Calculated properties

According to DFT (PBE), Pb2BiTaO6 (Amm2, #38) (ε_biax = +1.6% in the (001) plane) has an electron effective mass of 0.60 electron masses. According to mBJ, ScInN2 (P3m1, #156) has an electron effective mass of 0.29 electron masses. According to optB88-vdW, Mo4S3Te5 (Cm, #8) (under uniaxial strain of -3.6% in the [010] direction, other dimensions fixed) has an electron effective mass of 0.63 electron masses. According to GLLB-SC, Cd3Zn3S5Se (Cm, #8) (ε_biax = +1% in the (001) plane) has an electron effective mass of 0.17 electron masses.